Computed values

When the gas-phase dissociative electron attachment e⁻ + PhPO3H2 → C6H6O2P (SMILES O=[P](O)c1ccccc1) + OH⁻ (parent molecule: phenylphosphonic acid) is calculated with PBE0-D3(BJ)//ωB97X-D3(BJ) (remark: not checked against measurements), the thermochemical threshold at 0 K is 3.28 eV. When the gas-phase dissociative ionization e⁻ + norbornadiene → C7H7⁺ (SMILES C1=CC2C=C[C]1C2) + H + 2 e⁻ (parent molecule: bicyclo[2.2.1]hepta-2,5-diene) is calculated with CCSD(T)//ωB97X-D3(BJ), the thermochemical threshold at 0 K is 11.98 eV. When the electron-induced heterolytic dissociation Ru(C₂H₄)(CO)₄ → Ru(CO)₄⁻ + C₂H₄⁺ in the gas phase is calculated with ωB97M-V//ωB97X-D3(BJ) (remark: not checked against measurements), the thermochemical threshold at 0 K is 9.78 eV. When the SiBrI + I⁻ channel of DEA to gaseous SiBrI₂ is calculated with PBE0-D3(BJ)//ωB97X-D3(BJ) (remark: not checked against measurements), the thermochemical threshold at 0 K is -1.25 eV. When the gas-phase dissociative ionization e⁻ + Te(iPr)F → TeF + iPr⁺ + 2 e⁻ is calculated with PBE0-D3(BJ)//ωB97X-D3(BJ) (remark: not checked against measurements), the thermochemical threshold at 0 K is 9.48 eV. We ran ωB97M-V//ωB97X-D3(BJ) on the gas-phase dissociative electron attachment e⁻ + Ti(OMe) → Ti⁻ + OCH3 (remark: not checked against measurements; a ground state's spin is unsure) and found that its thermochemical threshold at 0 K is 3.74 eV. When the gas-phase dissociative electron attachment e⁻ + MoCp2Cl → MoCpCl⁻ + Cp is calculated with PBE0-D3(BJ)//ωB97X-D3(BJ) (remark: not checked against measurements), the thermochemical threshold at 0 K is 2.75 eV. When the CoBr₂ + Br⁻ channel of DEA to gaseous CoBr₃ is calculated with ωB97M-V//ωB97X-D3(BJ) (remark: not checked against measurements), the thermochemical threshold at 0 K is -2.21 eV.